Computed values

| Crystal | Space group | Case | Functional | Remark | Formation enthalpy [eV] |
|---|---|---|---|---|---|
| In2MnFeO6 | P-6m2 | neutral In vacancy, 30-atom cell, from the pure elements | LDA | doubtful: it includes the strain energy of another functional's geometry | 4.02 |
| B2 MgSc | - | neutral Sc_Mg, 32-atom host supercell, Mg-rich regime | PBEsol | - | 0.60 |
| Mg4CdSe5 | Cm | neutral V_Se (site 1 of 5), 30-atom cell, chemical potentials of the pure elements | PW91 | doubtful: it includes the strain energy of another functional's geometry | 3.32 |
| MgGa2GeN4 | Pmm2 | neutral Ge_Ga, 32-atom cell, chemical potentials of the pure elements | PBEsol | - | 1.68 |
| laitakarite (Bi4Se3) | - | neutral V_Bi (next to 3 Bi and 3 Se), Bi-rich chemical potentials, 28 atoms per supercell, biaxial ε∥ = +0.8% in (0001) | optB88-vdW | doubtful: it includes the strain energy of another functional's geometry | 1.11 |
| orthorhombic silicon(IV) selenide | Ibam | neutral Se_Si, 36-atom host supercell, Si-rich regime | SevenNet-l3i5+D3(BJ) (machine-learned potential) | doubtful | 2.88 |
| Al6N5P | P3m1 | neutral V_Al (site 1 of 6), 36-atom cell, chemical potentials of the pure elements | PBE | doubtful: it includes the strain energy of another functional's geometry | 5.74 |
| ScZr2CN2 | P3m1 | neutral V_Zr (next to 3 C and 3 N), 24-atom cell, chemical potentials of the pure elements | PBEsol | - | 7.37 |
| Pb5S4Se | C2/m | neutral V_S (site 2 of 2), 30-atom cell, chemical potentials of the pure elements | SevenNet-l3i5 (machine-learned potential) | - | 1.68 |
| demicheleite-(Cl) (BiSCl) | Pnma | neutral S-on-Cl antisite, 24-atom cell, from the pure elements | LDA | doubtful: it includes the strain energy of another functional's geometry | 2.42 |
| CuSnO2 | Pm | neutral Sn vacancy (site 3 of 3), 24-atom cell, from the pure elements | LDA | - | 3.31 |
| Cu2SnMoS6 | R3 | neutral Mo_Cu (6-fold site), 30-atom cell, chemical potentials of the pure elements | RPBE | doubtful: it includes the strain energy of another functional's geometry | -0.84 |